Calculated properties

| Compound | Method | Result |
|---|---|---|
| the gas-phase protolysis SiH(N(CH3)2)3 + CH3SH → Si(N(CH3)2)3(SCH3) + H2 | ωB97X-D3(BJ) | Si-S distance (new bond in the first product) 2.14 Å; Si-S Mayer bond order (new bond in the first product) 1.12; Hirshfeld charge on the Si in the first product 0.41 e; H-H distance (new bond in the second product) 0.76 Å; H-H Mayer bond order (new bond in the second product) 1.00 |
| reaction of Si(OCH3)4 with CH3SH to form Si(OCH3)3(SCH3) and CH3OH in the gas phase | ωB97X-D3(BJ) | Si-S distance (new bond in the first product) 2.11 Å; Si-S Mayer bond order (new bond in the first product) 1.18; Hirshfeld charge on the Si in the first product 0.47 e; H-O distance (new bond in the second product) 0.96 Å; H-O Mayer bond order (new bond in the second product) 0.98 |